Computed values

compound  space group  case  method  remark  result  experiment
InGa2Al3As4Bi2  Cm  -  MACE-MPA-0 (machine-learned potential)  -  enthalpy of formation -0.2 eV atom⁻¹  -
tetragonal TiNb2Mg2  I4/mmm, no. 139  -  DFT (PBEsol)  -  lowest ω_opt(Γ) (< 0 if imaginary) 65.88 cm-1  -
cubic IrMn3  Pm-3n, no. 223  -  HSE06 hybrid DFT  not the ground state  density of states within about 0.2 eV of the Fermi energy 0.552 states/eV per atom; spin polarization around the Fermi energy -51.41 %; highest spin magnetic moment among all atomic sites 4.317 μB  IrMn3 (L12 (AuCu3 type), Pm-3m): ordered moment = 2.6 μB (for Mn)
orthorhombic Pt3Rh2Nd  Cmmm, no. 65  -  r2SCAN meta-GGA  -  V/N 18 A^3/atom  -
cubic CoNbSi  F-43m, no. 216  -  HSE06 hybrid DFT  -  cell length a 5.568 Å; ρ_calc 6.924 g/cm3; average nearest-neighbor distance ⟨dNN⟩ 2.411 Å; average bond length from Nb to its 4 closest atoms 2.411 Å  -
Lu10CuAu  I4/mmm  -  r2SCAN meta-GGA  -  lowest ω_opt(Γ) (< 0 if imaginary) 38.55 cm-1  -
cubic IrLiCs2O6  Fm-3m, no. 225  -  r2SCAN meta-GGA  -  V/N 15 A^3/atom  -
hexagonal CdCaPH  P63mc, no. 186  -  DFT (PBEsol)  -  V/N 18 A^3/atom  -
triclinic ordered Cs0.75Rb0.25AsH  P1, no. 1  at p = 2 GPa  DFT-LDA  -  computed E_gap 0.4 eV  -
trigonal Hf2ZrS3Se3  P3m1, no. 156  -  r2SCAN+D3(BJ)  -  lowest ω_opt(Γ) (< 0 if imaginary) 18.82 cm-1  -
GaAl2BP4  R3m  +2.4% biaxial strain in the (0001) plane  r2SCAN meta-GGA  -  E(ε) − E(0) 13.21 meV per atom; mean in-plane stress σ∥ (positive = tensile) 4.648 GPa  -
Ga4SbAsBi2  I-4  -  PET-OMat-S (machine-learned potential)  -  Voigt–Reuss–Hill shear modulus 24.82 GPa; Young's modulus (Voigt–Reuss–Hill average) 61.73 GPa; highest zone-center phonon frequency of the computed cell 218.9 cm-1; mixing enthalpy with respect to I-42d Ga2SbBi and I-42d Ga2AsBi 2.466 meV per atom; VRH Poisson's ratio 0.243; vL (polycrystal) 3.442 km/s  -
monoclinic ordered SnTe0.75Se0.25  C2, no. 5  -  r2SCAN meta-GGA  -  ρ_calc 6.082 g/cm3; average nearest-neighbor distance ⟨dNN⟩ 3.052 Å; cell length a 5.911 Å; unit-cell edge length b 14.68 Å; c-axis length 5.894 Å; conventional unit cell angle β 90.81 °  -
Ti3Cu4  I4/mmm  -1% biaxial strain in the (001) plane  PET-OMat-S (machine-learned potential)  without LO-TO splitting  top zone-centre optical mode 321 cm-1  -
rhombohedral VSrF6  R-3m, no. 166  +1% (11-20) biaxial strain  r2SCAN meta-GGA  -  net magnetization 0.1 μ_B/atom  -
orthorhombic PtCa2O4  Cmmm, no. 65  -  r2SCAN+D3(BJ)-ATM  -  CBM effective mass 1.23 mₑ  -